{"compound": "ScF3(100) surface at its five-coordinated site", "system": "ligand transfer F* + Sn(acac)2 → acac* + SnF(acac), which hands acac to a top Sc atom (originally bonded to 5 F), surface area of 1.62 nm² per cell", "method": "r²SCAN+rVV10", "remark": "the saddle covers only a later part of the step", "zero-point energy (ZPE) contribution to the barrier height, relative to the path's starting point [eV]": 0.00, "ΔZPE‡ (separated reactants → TS) [eV]": 0.00}
{"compound": "wurtzite GaN", "space_group": "P63mc", "system": "Ir on Ga's site, charge 0, spin 1, about Cs symmetry, nucleus: Ga with 4 N at 1.91 to 1.95 Å, 3.25 Å from the atom with the most spin, mean of 2 alike", "method": "DFT-HSE06", "remark": "the isotropic part lacks core polarization", "⁶⁹Ga principal hyperfine coupling constant (smallest in magnitude) [MHz]": 13.5, "⁶⁹Ga principal hyperfine coupling constant (second largest in magnitude) [MHz]": 15.8, "largest-magnitude principal value of the ⁶⁹Ga hyperfine tensor [MHz]": 19.1}
{"compound": "amorphous Ga-Zn oxide (Ga:Zn = 1:2)", "system": "O atom (bonded to 1 Ga and 3 Zn; to 1 Ga and 2 Zn without the defect; 2.70 Å from the defect) at an O vacancy holding two H (charge 0; as two H on metals; the missing O was bonded to 2 Ga and 1 Zn; nearest metals Zn at 1.7 Å, Ga at 2.3 Å, Ga at 2.3 Å, Zn at 3.4 Å and Ga at 3.4 Å)", "method": "DFT-r2SCAN", "remark": "such values missed their lab check; a learned potential made the glass", "¹⁷O C_Q [MHz]": 2.04, "asymmetry parameter of the nuclear quadrupole interaction": 0.74}
{"compound": "β-ZrF4(100) carrying one extra ZrF4 formula unit", "system": "reaction Zr* + F* + Hacnac(g) → Zr(acnac)* + HF(g) (acnac = 4-iminopent-2-en-2-olate) at the added Zr atom (originally bonded to 6 F), surface area of 1.54 nm² per cell", "method": "rev-vdW-DF2//r²SCAN+rVV10", "remark": "not checked against measurements", "ΔE of ligand uptake [eV]": -0.63}